Calculations on Co(MeCp)2 adsorbed on α-cristobalite SiO2(101) with 4.9 single silanols per nm² (undissociated, 0.61 molecules/nm²) with r2SCAN+rVV10 yield a shortest nonbonded C···H distance between adsorbate C and surface H of 2.38 Å and a largest Co-C bond length change upon adsorption of 0.021 Å.